Y4CoIn3 (P4/mmm)
functional: r²SCAN
interband ε2 (0.5 eV): 28
interband ε2 (0.75 eV): 35
interband ε2 (1 eV): 28
interband ε2 (1.25 eV): 21
interband ε2 (1.5 eV): 22
interband ε2 (2 eV): 18